crystal & case & functional & remark & result \\
\hline
β-Si3N4(0001) surface terminated with 6.0 Si-H and 6.0 NH groups per nm² & RuO4 adsorbed, 1.50 nm² supercell & r2SCAN+rVV10 & an electron probably moves on adsorption & change in the cell's dipole moment on adsorption (positive if its positive end points outward) -0.31 e Å; zero-point correction to the adsorption energy 0.00 eV; harmonic entropy of adsorption (250 °C, 1 bar) -136 J/(mol K) \\
dried amorphous SiO2 surface exposing strained Si sites (free OH density 1.4 nm⁻²) & SiH4 adsorbed, 1.45 nm² supercell & r2SCAN+rVV10 & one patch of a glass that a learned potential made; the slab has a lower form & change in the cell's dipole moment on adsorption (positive if its positive end points outward) 0.03 e Å; zero-point correction to the adsorption energy 0.04 eV; harmonic entropy of adsorption (250 °C, 1 bar) -106 J/(mol K) \\
bare TiN(100) & H2 adsorbed on a full inhibitor layer of 3-hexyne (bound by hexyne → C6H9* + ½ H2; 2.8 per nm²), 1.78 nm² cell & r2SCAN+rVV10 & - & change in the cell's dipole moment on adsorption (positive if its positive end points outward) 0.00 e Å; change in work function on adsorption 0.00 eV; zero-point correction to the adsorption energy 0.13 eV; harmonic entropy of adsorption (250 °C, 1 bar) -111 J/(mol K) \\